First-principles data

Formula  Space group  Method  Remark  Mixing energy relative to LaMoN2 and LaWN2 in the P4/mmm structure [meV atom⁻¹]
La3Mo2WN6  C2/m, no. 12  DFT-LDA  doubtful: it includes the strain energy of another functional's geometry  -2.053